monoclinic HfO2 (space group P2_1/c, No. 14), interstitial Hf, net spin 0 μB at charge 0 and 1 μB at charge -1
functional: r2SCAN meta-GGA
mass-weighted displacement ΔQ between the charge states (0/-1): 9.36 amu^½ Å
largest displacement of an atom between the charge states (0/-1): 0.60 Å